Relaxed structures from a DFT study of Hf on Ge's site next to a vacancy of O in GeO2 (P3121)

They can include metastable forms, forms that only their symmetry keeps from distorting, and reference structures, such as a clean host or a free molecule. Many lattices were held, and may come from another functional. Learned potentials proposed many of the starting structures, and made any amorphous part.

A supercell with the defect (41 Ge, 1 Hf and 83 O atoms, charge +2), relaxed in r2SCAN:
125
Lattice="-2.4936 4.3191 -11.3491 12.4682 -4.3191 0 -9.9746 -8.6383 0" pbc="T T T"
Ge -3.637 -6.236 -11.338
Ge 1.375 -6.234 -11.345
Ge -3.646 2.435 -11.281
O -4.18 -4.613 -10.959
O 3.127 -0.45 -10.955
O -9.287 -4.763 -10.933
O -6.784 -0.268 -10.885
O 0.779 -4.676 -10.835
O -1.723 -0.331 -10.845
O 8.236 -0.32 -10.764
O -1.343 -3.023 -10.052
O -6.123 -2.781 -9.988
O -3.852 -7.269 -9.933
O 1.275 -7.267 -9.91
O 3.648 -2.999 -9.945
O -3.74 1.389 -9.877
O 1.377 1.434 -9.819
Ge -5.122 -4.149 -9.556
Ge -10.214 -4.32 -9.513
Ge -0.28 -4.298 -9.487
Ge 2.248 -0.16 -9.491
Ge 4.712 -4.306 -9.446
Ge -2.7 0.058 -9.436
Ge 7.159 0.056 -9.421
O -6.212 -5.403 -9.117
O 3.74 -5.691 -8.966
O -1.28 -5.65 -8.992
O 1.117 -1.382 -8.987
O 6.177 -1.313 -8.953
O -3.749 -1.247 -8.958
O -1.267 3.046 -8.905
O -8.956 -4.101 -8.241
O -4.127 -3.894 -8.14
O 0.684 -3.947 -8.056
O 5.723 -3.932 -8.067
O -1.627 0.404 -8.075
O 3.12 0.482 -8.127
O -1.922 -8.16 -7.959
Hf -7.477 -6.293 -8.026
Ge 3.975 -6.793 -7.624
Ge -1.11 -6.665 -7.58
Ge 1.357 -2.411 -7.566
Ge 6.364 -2.38 -7.57
Ge -3.563 -2.34 -7.598
Ge -1.12 1.976 -7.523
O 0.54 -7.011 -7.091
O -6.848 -2.698 -7.101
O 3.033 -2.608 -7.109
O 8.029 -2.634 -7.074
O -1.888 -2.53 -7.137
O 0.581 1.907 -6.985
O 3.075 -6.245 -6.222
O -1.813 -5.787 -6.221
O -4.39 -1.726 -6.174
O 0.578 -1.692 -6.163
O 5.532 -1.716 -6.171
O 0.552 -10.396 -6.109
O -7.08 -5.931 -6.135
Ge 1.409 -6.352 -5.717
Ge 6.416 -6.304 -5.699
Ge 3.866 -1.961 -5.695
Ge 8.852 -2.021 -5.655
Ge -1.1 -1.896 -5.715
Ge -8.618 -6.215 -5.374
O 5.727 -4.77 -5.228
O 0.9 -4.74 -5.206
O 3.209 -0.428 -5.163
O -1.684 -9.085 -5.143
O -1.71 -0.373 -5.131
O 3.121 -9.01 -5.01
O -3.961 -4.624 -4.892
Ge -2.771 -5.872 -4.799
O -1.278 -3.066 -4.398
O -3.579 -7.307 -4.258
O 1.082 -7.312 -4.278
O -6.256 -3.064 -4.33
O 8.652 -3.078 -4.271
O 3.707 -3.046 -4.318
O -8.845 -7.438 -4.169
Ge -0.149 -4.283 -3.897
Ge -2.689 -8.746 -3.761
Ge 4.738 -4.375 -3.834
Ge 2.076 -8.613 -3.655
Ge 9.721 -4.363 -3.748
Ge -5.231 -4.313 -3.693
Ge 2.243 -0.104 -3.746
O -1.372 -5.634 -3.49
O -6.262 -5.676 -3.307
O 3.691 -5.684 -3.319
O -3.751 -1.399 -3.283
O 1.236 -1.45 -3.254
O 6.179 -1.347 -3.274
O 1.102 -9.985 -3.202
O -6.718 -8.307 -2.38
O -1.66 -8.272 -2.408
O 0.62 -3.997 -2.365
O 5.754 -4.002 -2.447
O 3.086 -8.226 -2.283
O 10.708 -3.983 -2.347
O -4.321 -3.929 -2.239
Ge -6.123 -6.731 -1.902
Ge -1.153 -6.689 -1.925
Ge 3.831 -6.693 -1.889
Ge 6.357 -2.455 -1.913
Ge 1.345 -11.065 -1.831
Ge 1.303 -2.46 -1.823
Ge -3.634 -2.369 -1.823
O 0.521 -6.775 -1.486
O 5.486 -7.017 -1.419
O -4.451 -6.914 -1.406
O 8.014 -2.61 -1.388
O 3.017 -11.274 -1.349
O 2.933 -2.832 -1.283
O -1.983 -2.595 -1.305
O -2.005 -5.821 -0.688
O 5.471 -1.771 -0.562
O -6.944 -6.034 -0.519
O 3.019 -5.963 -0.512
O 7.964 -5.954 -0.491
O 0.506 -1.69 -0.472
O 0.537 -10.386 -0.438
Ge -3.633 -6.11 -0.075
Ge 6.321 -6.327 -0.039
Ge 1.359 -6.21 -0.027
Ge 3.832 -1.998 -0.043
